CuIn0.35Al0.65Te2 (space group I-42d, tetragonal), statistically disordered mixed crystal; r2SCAN+rVV10; E_mix 3.6 meV per atom; solid-solution interaction parameter W 0.063 eV per shared site; D_calc 5.59 g/cm3; relative volume deviation from Vegard's law 0.0 %
rutile tin(IV) oxide (space group P42/mnm, tetragonal), substitutional Nb on the Sn site neighboring substitutional Al on the Sn site; PBE0; charge-state transition level (0/+) referenced to the VBM 0.77 eV
tetragonal rubidium sodium holmium fluoride Rb2NaHoF6 (space group I4/m, tetragonal), substitutional O on the F site, atomic position 4e: 0, 0, 0.26; HSE06 (remark: 4f levels left out); charge-state transition level (+/2+) referenced to the VBM 0.70 eV; charge-state transition level (+/2+) under the CBM 8.19 eV; charge-state transition level (0/+) referenced to the VBM 2.01 eV; donor ionization energy (0/+) 6.88 eV; acceptor ionization energy (−/0) 4.80 eV; charge-state transition level (−/0) under the CBM 4.09 eV
Cu2ZnSiTe2S2 (space group C2), N on Te's site, in the growth that favours it most; r2SCAN with HSE06 band edges; E_form (EF at midgap) 2.73 eV
Ti2AlC (space group R3m), (0001) surface, ending in Ti over C; r²SCAN; work function 4.7 eV
Cs2LiVO4 (space group Cmc21), (110) surface, ending in Cs over O and O, from the bulk band edges; r²SCAN; electron affinity 0.6 eV
monoclinic sodium manganese chloride NaMnCl5 (space group C2/c, monoclinic); r2SCAN+U+rVV10; ΔEf -1.2 eV per atom
cubic LaMgZn2 intermetallic (space group Fm-3m, cubic), (111)-oriented surface, outermost layer Mg, subsurface Zn; r²SCAN; work function 3.6 eV